{"formula": "YCrO3", "sg": "Pnma", "case": "(100) surface, 5.6 Å film", "xc": "PBE", "remark": "not the ground state", "largest spin moment on one atom [μB]": 2.717}
{"formula": "HgZn2S2Se", "sg": "Imm2, orthorhombic", "xc": "PBEsol", "electron effective mass [electron masses]": 0.08}
{"formula": "ordered Cd0.5Zn0.5S", "sg": "P3m1, trigonal", "case": "(11-20) surface plane, film thickness 7.9 Å", "xc": "PBE0@PBE", "calculated smallest direct gap [eV]": 3.969}
{"formula": "GaAlAsSb", "sg": "Cm, monoclinic", "xc": "PBEsol", "formation energy [eV per atom]": -0.23}